Calculated properties

amorphous InGaZnO4 of low density (5.53 g/cm³), Zn atom (bonded to 5 O; 3.06 Å from the defect) at interstitial H (charge -1; as a hydroxyl; nearest metals Zn at 2.3 Å, Zn at 2.4 Å, Ga at 3.0 Å, In at 3.0 Å and Zn at 3.0 Å) by HSE06 on r2SCAN geometries (remark: such values missed their lab check; a learned potential made the glass; metals trap two of the electrons, and in HSE06 such forms are almost never as stable as charge +1; includes a lasting rearrangement of the glass) -> nuclear quadrupole coupling constant C_Q of ⁶⁷Zn -26.7 MHz